La2O2Cl5 (Cmmm) by r2SCAN+SOC -> density of states within about 0.2 eV of the Fermi energy 0.239 states/eV per atom
HfNb2Si2C5 (R3m), -4.5% biaxial strain in the (0001) plane, other dimensions held by DFT (r2SCAN) -> density of states within about 0.2 eV of the Fermi energy 0.372 states/eV per atom, E(ε) − E(0) 81.85 meV/atom, mean in-plane stress σ∥ (positive = tensile) -24.44 GPa
IrRhPb4 (P4/mmm) by DFT-PBEsol -> density of states within about 0.2 eV of the Fermi energy 0.445 states/eV per atom
VRuCoNi (Pmmm), on the lattice of VRuCoPt by PBEsol+SOC -> density of states within about 0.2 eV of the Fermi energy 1.016 states/eV per atom, largest local spin magnetic moment μ_spin 1.185 μ_B, magnitude of the largest atomic orbital magnetic moment 0.069 μ_B